compound  symmetry  system  theory  result
C<sub>10</sub>H<sub>12</sub>CdN<sub>4</sub>O<sub>4</sub>  P-1, no. 2  hydrogen monovacancy (V<sub>H</sub>), Wyckoff position 2i (0.32, 0.55, 0.2)  r2SCAN+rVV10 with HSE06 band edges  number of unpaired electrons (q = +1) 0.00; number of unpaired electrons (q = 0) 1; number of unpaired electrons (q = -1) 0.00
Mg2TeS  P3m1  interstitial Te  r2SCAN+rVV10 with HSE06 band edges  number of unpaired electrons (q = +2) 0.00; number of unpaired electrons (q = +1) 1; number of unpaired electrons (q = 0) 0.00; number of unpaired electrons (q = -1) 1; number of unpaired electrons (q = -2) 0.00